DFT results

DFT-LDA gives trigonal Ga2 Ge2 S5 (space group P-3m1) (-1.2% biaxial strain in the (0001) plane) an average DOS within approximately ±0.2 eV of the Fermi level of 0.149 states/eV per atom, an energy relative to the unstrained structure of 2.758 meV/atom and a mean biaxial stress (tension positive) of -1.857 GPa.